DFT results

Calculations on H_i in a-InGaZnO4 (quench rate 270 K/ps) (mean over O sites bonded to 1 Ga + 3 Zn) with DFT-r2SCAN (remark: a learned potential made the glass; not checked against measurements) yield an energy relative to the average O site (charge +1) of -0.10 eV.
With DFT-r2SCAN, we obtain for H interstitial in 1:3:2 (In:Ga:Zn) amorphous In-Ga-Zn oxide (mean over O sites bonded to 1 In + 2 Zn) (remark: a learned potential made the glass; not checked against measurements) an energy relative to the average O site (charge +1) of -0.47 eV.